Computed values

formula  space group  case  theory  result
Al9Sr5  R-3m, No. 166  -  PBE  heat of formation -0.26 eV per atom
Ge3WN6  P-31m, No. 162  non-spin-polarized  r2SCAN+rVV10  theoretical density 6.78 g cm⁻³; atomization energy per atom 5.12 eV per atom
PbAs2O6  P-31m, No. 162  -  a calculation of effective masses (r2SCAN on HSE06+D3's structure, without spin-orbit coupling)  smallest principal effective mass of holes 0.38 m_e; largest principal effective mass of holes 0.95 m_e; separation ΔE between the top valence band and the next lower band at the hole band edge 1.67 eV; minimum interband spacing to the next-higher band over near-edge electron states 2.04 eV; minimum splitting between the top two valence bands near the VBM 1.46 eV
CdCs2Br6  P2/m, No. 10  -  r2SCAN+rVV10  magnetization M 0.00 μB per atom